According to HSEsol, tetragonal Sr-Sc-Ag compound Sr2ScAg3 (space group P4/mmm) has a softest optical mode frequency at q = 0 (negative if unstable) of 49.58 cm⁻¹.